β1-potassium hexafluorouranate(IV), temperature: 300 K by r2SCAN+U => cubic forces at classical thermal displacements percent of harmonic 20, four phonon percent of heat carrying phonons scattering 15, tunnelling percent of conductivity 13
MnSe (manganese(II) selenide) (P6₃mc), temperature: 300 K by DFT (r2SCAN) => cubic forces at classical thermal displacements percent of harmonic 25, four phonon percent of heat carrying phonons scattering 29, tunnelling percent of conductivity 1
Y₁₃La₃O₂₄ (C2), temperature: 600 K by DFT (r2SCAN) => cubic forces at classical thermal displacements percent of harmonic 21, four phonon percent of heat carrying phonons scattering 4, tunnelling percent of conductivity 20
Ba₂FeB₂O₆ (P-1), temperature: 600 K by r2SCAN+U => cubic forces at classical thermal displacements percent of harmonic 21, four phonon percent of heat carrying phonons scattering 26, tunnelling percent of conductivity 32